Calculated properties

We ran DFT-r2SCAN on tetragonal Pt2CoAl (I4/mmm) and found that its imaginary part of the interband dielectric function at 3 eV is 16 and its imaginary part of the interband dielectric function at 5 eV is 6.7.
We ran DFT-r2SCAN on Ba2LaMg (P4mm) and found that its imaginary part of the interband dielectric function at 3 eV is 5.1 and its imaginary part of the interband dielectric function at 5 eV is 2.5.
When TmPdZn (Pnma) is calculated with DFT-r2SCAN, the imaginary part of the interband dielectric function at 0.5 eV is 56, the imaginary part of the interband dielectric function at 0.75 eV is 45, the imaginary part of the interband dielectric function at 1 eV is 39, the imaginary part of the interband dielectric function at 1.25 eV is 34, the imaginary part of the interband dielectric function at 1.5 eV is 27 and the imaginary part of the interband dielectric function at 2 eV is 16.
We ran DFT-r2SCAN on hexagonal Mg3Pd2Hg3 (P-62m) and found that its imaginary part of the interband dielectric function at 3 eV is 6.3 and its imaginary part of the interband dielectric function at 5 eV is 3.6.
We ran DFT-r2SCAN on monoclinic Ca2TaNbN4 (P2/m) and found that its imaginary part of the interband dielectric function at 0.5 eV is 5.6, its imaginary part of the interband dielectric function at 0.75 eV is 3.7, its imaginary part of the interband dielectric function at 1 eV is 2.7, its imaginary part of the interband dielectric function at 1.25 eV is 1.7, its imaginary part of the interband dielectric function at 1.5 eV is 1.7 and its imaginary part of the interband dielectric function at 2 eV is 1.4.
We ran DFT-r2SCAN on rhombohedral Ca2LaZn9 (R-3m) and found that its imaginary part of the interband dielectric function at 0.5 eV is 90, its imaginary part of the interband dielectric function at 0.75 eV is 53, its imaginary part of the interband dielectric function at 1 eV is 58, its imaginary part of the interband dielectric function at 1.25 eV is 39, its imaginary part of the interband dielectric function at 1.5 eV is 33 and its imaginary part of the interband dielectric function at 2 eV is 18.
We ran DFT-r2SCAN on cubic Zn4InSn (F-43m) and found that its imaginary part of the interband dielectric function at 0.5 eV is 174, its imaginary part of the interband dielectric function at 0.75 eV is 64, its imaginary part of the interband dielectric function at 1 eV is 96, its imaginary part of the interband dielectric function at 1.25 eV is 44, its imaginary part of the interband dielectric function at 1.5 eV is 29 and its imaginary part of the interband dielectric function at 2 eV is 11.
We ran r2SCAN+rVV10 on orthorhombic CaBi2 (Cmcm) and found that its imaginary part of the interband dielectric function at 3 eV is 11 and its imaginary part of the interband dielectric function at 5 eV is 5.2.